Calculated properties

Formula & Space group & Theory & Remark & Result \\
\hline
CrNiV$_2$ & P4/mmm, No. 123 & r2SCAN meta-GGA & - & states at the Fermi level per eV per atom of its element (V 3d) 0.57; states at the Fermi level per eV per atom of its element (Cr 3d) 0.32; states at the Fermi level per eV per atom of its element (Ni 3d) 0.48 \\
Ga$_{12}$PdY$_4$ & Im$\bar{3}$m, No. 229 & r2SCAN meta-GGA & - & states at the Fermi level 0.19 per eV per atom \\
Ni$_4$Pt$_3$ & R3, No. 146 & r2SCAN meta-GGA & - & states at the Fermi level per eV per atom of its element (Ni 3d) 1.37; states at the Fermi level per eV per atom of its element (Pt 5d) 0.62 \\
Li2VO(SO4)2 & I4cm & r2SCAN+U shifted to the HSE06 gap & - & refractive index at 589 nm (across c) 1.62; refractive index at 589 nm (along c) 1.73 \\
Pd4ZnIn3 & P4/mmm & r2SCAN meta-GGA & - & shear modulus 34.1 GPa; Young's modulus 94.5 GPa; Poisson ratio 0.39; density 10.5 g/cm³; hydrostatic bulk modulus 139 GPa; universal anisotropy index 3.3 \\
F$_6$Na$_2$NiZn & P2$_1$/c, No. 14 & HSE06 hybrid DFT & - & sizes of the largest moments within atomic spheres (Ni) 1.76 μB \\
MoPdPt & Pmmn, No. 59 & r2SCAN meta-GGA & - & colour CIELAB (L*) 82; colour CIELAB (a*) 1; colour CIELAB (b*) -3; colour CIELAB (C*) 3 \\
AsAuFr$_2$ & Cmcm, No. 63 & r2SCAN+rVV10 shifted to the HSE06 gap & - & refractive index at 589 nm (along a) 2.70; refractive index at 589 nm (along b) 3.42; refractive index at 589 nm (along c) 3.53 \\
AuAlTe2 & Pccm & r2SCAN+rVV10 & - & shear modulus 11.5 GPa; Young's modulus 28.9 GPa; Poisson ratio 0.26; density 6.42 g/cm³; hydrostatic bulk modulus 15.9 GPa; universal anisotropy index 3.2 \\
Ca$_3$Cl$_8$V & R$\bar{3}$m, No. 166 & HSE06 hybrid DFT & - & theoretical least direct gap 4.35 eV \\
Au$_3$Zr$_2$ & I4/mmm, No. 139 & r2SCAN meta-GGA & - & volume 19.3 Å³/atom \\
Co$_3$F$_8$K$_2$ & C2/m, No. 12 & r2SCAN+U & - & field gradient Vzz (K) -2.27 ×10²¹ V/m²; field gradient's asymmetry (K) 0.52; quadrupole coupling size (K) 3.31 MHz; highest NQR line (K) 1.73 MHz \\
GaKMo$_2$O$_8$ & C2/c, No. 15 & r2SCAN meta-GGA & - & distance to the next valence band 0.00 eV \\
BeRbRhSe$_3$ & Cmcm, No. 63 & HSE06 hybrid DFT & - & theoretical least direct gap 1.01 eV; theoretical band gap with spin-orbit coupling 0.95 eV \\
CoMoP & Pnma, No. 62 & r2SCAN meta-GGA & - & site moments (Mo) -0.15 μB; site moments (Co) 0.38 μB \\
CaMg$_4$Y & F$\bar{4}$3m, No. 216 & r2SCAN meta-GGA & metallic, and in good metals electrons carry most of the heat & bulk over shear modulus 1.54; longitudinal sound speed 5.53 km/s; transverse sound speed 3.26 km/s; mean sound speed 3.61 km/s; Debye temperature 359 K; minimum lattice thermal conductivity 0.75 W/(m K) \\
GeZn$_5$ & Cmmm, No. 65 & r2SCAN meta-GGA & - & unscreened plasma energy of free electrons 9.98 eV; least unscreened plasma energy over polarisations 9.82 eV; lowest plasmon 13.38 eV; plasmonic quality −ε1/ε2 at 633 nm 1.4; sunlight absorbed by an opaque piece 13 %; daylight through a 10 nm film 10 % \\
HgMgTe$_2$ & R3m, No. 160 & r2SCAN+rVV10 & - & hole mass (in the ab plane) 0.40 m_e; hole mass (along c) 2.3 m_e \\
C$_{12}$H$_{11}$N$_3$OS & P$\bar{1}$, No. 2 & HSE06 hybrid DFT & - & theoretical least direct gap 3.20 eV; theoretical band gap with spin-orbit coupling 3.20 eV \\
Ca$_3$Mg$_3$Zn$_2$ & P$\bar{6}$2m, No. 189 & r2SCAN meta-GGA & - & interband ε2 (0.5 eV) 96; interband ε2 (0.75 eV) 40; interband ε2 (1 eV) 25; interband ε2 (1.25 eV) 21; interband ε2 (1.5 eV) 15; interband ε2 (2 eV) 7.2 \\
CaBe2Ge2-type As$_2$LaNi$_2$ & - & r2SCAN meta-GGA & - & mean interband ε2 from 800 to 2500 nm 32 \\
Li2DyErS4 & P2/m & r2SCAN shifted to the HSE06 gap & - & refractive index at long wavelengths 2.33; electronic permittivity 5.41; refractive index at 589 nm 2.44; birefringence at long wavelengths 0.097; birefringence at 589 nm 0.119; Abbe number 15 \\
CsAcHgSe3 & Cmcm & r2SCAN+rVV10 & - & mean Bader basin volume (Cs) 38.9 Å³; mean Bader basin volume (Hg) 25.7 Å³; mean Bader basin volume (Ac) 25.4 Å³; mean Bader basin volume (Se) 39.3 Å³ \\
ScIrSb & F-43m & r2SCAN meta-GGA & - & permittivity at 633 nm (ε1) 9.1; permittivity at 633 nm (ε2) 2.3 \\
Au$_2$Ca$_2$Zn & Immm, No. 71 & r2SCAN meta-GGA & - & unscreened plasma energy of free electrons 5.28 eV; least unscreened plasma energy over polarisations 4.46 eV; lowest plasmon 4.12 eV; width of clear window above plasmon 0.00 eV; plasmonic quality −ε1/ε2 at 633 nm 2.0; sunlight absorbed by an opaque piece 26 % \\
AlMgS$_4$Ti & Imma, No. 74 & HSE06 hybrid DFT & - & theoretical band gap 1.70 eV \\
HO$_3$P & P2$_1$/c, No. 14 & HSE06 hybrid DFT & - & theoretical least direct gap 7.50 eV; theoretical band gap with spin-orbit coupling 7.45 eV \\
SrYGa3O7 & Cmm2 & r2SCAN shifted to the HSE06 gap & - & refractive index at long wavelengths 1.79; electronic permittivity 3.20; refractive index at 589 nm 1.82; birefringence at long wavelengths 0.041; birefringence at 589 nm 0.043; Abbe number 44 \\
C$_{26}$H$_{22}$MnN$_{12}$ & P$\bar{1}$, No. 2 & r2SCAN+rVV10 shifted to the HSE06 gap & - & refractive index at 589 nm (at 27° from a) 1.68; refractive index at 589 nm (at 34° from c) 1.79; refractive index at 589 nm (at 8° from b) 1.98 \\
CCaO$_5$Te & Pbca, No. 61 & r2SCAN meta-GGA & - & mean Bader basin volume (Ca) 11.8 Å³; mean Bader basin volume (C) 3.1 Å³; mean Bader basin volume (Te) 17.2 Å³; mean Bader basin volume (O) 14.1 Å³ \\
AuSr$_2$Zn$_7$ & P$\bar{4}$m2, No. 115 & r2SCAN meta-GGA & - & mean Bader basin volume (Sr) 19.3 Å³; mean Bader basin volume (Au) 26.7 Å³; mean Bader basin volume (Zn) 19.7 Å³ \\
B$_4$Mo$_2$Nb & Immm, No. 71 & r2SCAN meta-GGA & - & elastic constant (C44) 238 GPa; elastic constant (C55) 230 GPa; elastic constant (C66) 255 GPa \\